When LaYC4 (Cmmm) is calculated with TPSS (remark: doubtful: it includes the strain energy of another functional's geometry), the energy of mixing from YC2 and LaC2 in the I4/mmm structure is 46.11 meV/atom.